Simulation summary

compound	space group	method	remark	ΔE_f [eV per atom]
monoclinic Ni3Pt4WMo	Cm, No. 8	HSE06	doubtful: it includes the strain energy of another functional's geometry	-0.2